Calculated properties

crystal; space group; case; method; remark; result
ErAuZn4 intermetallic; F-43m, cubic; -; r2SCAN; -; "electronic density of states near the Fermi level (within about 0.2 eV) 1.221 states/eV per atom; spin polarization P close to the Fermi level -65.95 %; largest on-site spin moment 2.736 μB"
niobium tungsten molybdenum sulfide (NbWMoS6); P3m1, trigonal; -3% uniaxial strain along [11-20]; MS-B86bl; -; electronic density of states near the Fermi level (within about 0.2 eV) 0.278 states/eV per atom
MoRu5 intermetallic; Cmmm, orthorhombic; -; PBEsol; -; "electronic density of states near the Fermi level (within about 0.2 eV) 1.080 states/eV per atom; Voigt–Reuss–Hill shear modulus 172.7 GPa; aggregate Young's modulus Y (VRH) 441.1 GPa; Poisson's ratio (Voigt–Reuss–Hill average) 0.277; longitudinal sound velocity vl (polycrystalline) 6.788 km/s; transverse elastic wave velocity in the polycrystal 3.769 km/s"
VCu8 intermetallic; I4/mmm, tetragonal; -; PBEsol; -; "electronic density of states near the Fermi level (within about 0.2 eV) 0.741 states/eV per atom; spin polarization P close to the Fermi level 33.48 %; largest on-site spin moment 1.735 μB"
Hf3ZrC3N; Amm2, orthorhombic; -; HSE06; -; electronic density of states near the Fermi level (within about 0.2 eV) 0.127 states/eV per atom
MoTa2Nb4 intermetallic; C2/m, monoclinic; -; PBEsol; -; electronic density of states near the Fermi level (within about 0.2 eV) 1.136 states/eV per atom
magnesium lanthanum nitride (MgLa3N); Pmmm, orthorhombic; -1% biaxial strain in the (010) plane; r2SCAN+SOC; -; "electronic density of states near the Fermi level (within about 0.2 eV) 0.972 states/eV per atom; elastic strain energy 1.377 meV per atom; half-trace of the in-plane stress tensor (compression negative) -0.757 GPa"
W5Ta4Co intermetallic; P4/mmm, tetragonal; on the lattice of Nb5Ta4Co; PBEsol; -; "electronic density of states near the Fermi level (within about 0.2 eV) 0.718 states/eV per atom; spin polarization P close to the Fermi level -5.95 %; largest on-site spin moment 1.276 μB"
Ni2CuIn5 intermetallic; Imm2, orthorhombic; at 16 GPa; WC; -; electronic density of states near the Fermi level (within about 0.2 eV) 0.352 states/eV per atom
Cu3Ni intermetallic; P63/mmc, hexagonal; on the lattice of Cu3Al; LAK; -; electronic density of states near the Fermi level (within about 0.2 eV) 0.487 states/eV per atom
Ag3In2 intermetallic; Fddd, orthorhombic; -; BEEF-vdW; doubtful: the k-mesh, or the interpolation on it, may be too coarse; electronic density of states near the Fermi level (within about 0.2 eV) 0.300 states/eV per atom
NdAuIn3 intermetallic; I4mm, tetragonal; -; PBEsol+U; -; "electronic density of states near the Fermi level (within about 0.2 eV) 0.476 states/eV per atom; spin polarization P close to the Fermi level 49.64 %; largest on-site spin moment 1.041 μB"
Pb2PdO3; Immm; -; LAK; -; electronic density of states near the Fermi level (within about 0.2 eV) 0.071 states/eV per atom
Ni3Ga; I4/mmm; +0.75% uniaxial strain along [110]; HISS; -; "electronic density of states near the Fermi level (within about 0.2 eV) 0.384 states/eV per atom; ⟨vF⟩ 5.649 10⁵ m/s; elastic strain energy 0.265 meV per atom; uniaxial stress (tension positive) 0.842 GPa"
MoRuCo intermetallic; P63/mmc, hexagonal; +1.5% uniaxial strain along [1-100]; r2SCAN; -; "electronic density of states near the Fermi level (within about 0.2 eV) 0.597 states/eV per atom; elastic strain energy 3.485 meV per atom; uniaxial stress (tension positive) 5.918 GPa"
La5Ga4; C2/m; -; PBEsol; -; electronic density of states near the Fermi level (within about 0.2 eV) 0.874 states/eV per atom
Ba3Mg3In2Ga intermetallic; P-62m, hexagonal; +3% biaxial strain in the (11-20) plane; r2SCAN+SOC; -; "electronic density of states near the Fermi level (within about 0.2 eV) 0.845 states/eV per atom; half-trace of the in-plane stress tensor (compression negative) 1.252 GPa"
Hf8Pt intermetallic; I4/mmm, tetragonal; -; LDA; -; electronic density of states near the Fermi level (within about 0.2 eV) 1.420 states/eV per atom
Hf2GaSi2; Immm; -; r2SCAN; -; electronic density of states near the Fermi level (within about 0.2 eV) 0.401 states/eV per atom
PtCu2; C2/m; at 16 GPa; PBEsol; -; electronic density of states near the Fermi level (within about 0.2 eV) 0.424 states/eV per atom
Pd2NiGa intermetallic; P4/mmm, tetragonal; -; LDA; -; "electronic density of states near the Fermi level (within about 0.2 eV) 0.990 states/eV per atom; ⟨vF⟩ 2.637 10⁵ m/s; largest on-site spin moment 0.000 μB"
Ta3Mo4 intermetallic; R3m, rhombohedral; -; rSCAN; -; electronic density of states near the Fermi level (within about 0.2 eV) 0.503 states/eV per atom
Ti4AlN4; I4/m; -; PBEsol; -; "electronic density of states near the Fermi level (within about 0.2 eV) 0.425 states/eV per atom; Voigt–Reuss–Hill shear modulus 136.1 GPa; aggregate Young's modulus Y (VRH) 342.4 GPa; elastic stiffness constant C11 383.0 GPa; elastic stiffness constant C12 180.8 GPa; elastic stiffness constant C13 115.8 GPa"
LaCoIn5; P4/mmm; +1.5% shear strain between [100] and [001]; PBEsol; -; "electronic density of states near the Fermi level (within about 0.2 eV) 0.385 states/eV per atom; elastic strain energy 0.569 meV per atom; shear stress τ 0.539 GPa"